First-principles data

Q: What does GLLB-SC give for Na₂FBr [Pmmn] (-2.4% (100) biaxial strain)?
A: The theoretical smallest direct gap is 7.165 eV.

Q: What does MACE-MPA-0 (machine-learned potential) give for Sc2AlN3 [P-3m1] (P3m1 order with 33% unlike pairs)?
A: The energy of formation is -1.68 eV/atom.

Q: What does PBE give for In3Al2As2Sb3 [R3m] (-1% biaxial strain in the (0001) plane)?
A: The theoretical band gap is 0.00 eV.

Task: estimate the PBE result for Y2TlAs3 [P-6m2] (remark: doubtful: it includes the strain energy of another functional's geometry).
Answer: energy of formation -0.74 eV/atom